DFT results

Compound; Method; Remark; Bond dissociation enthalpy at 298 K [kJ/mol]
gas-phase reaction WPhCl5 → WCl5 + Ph; CCSD(T)//PBE0-D3(BJ); "not checked against measurements; spin-orbit coupling is treated only roughly"; 139.5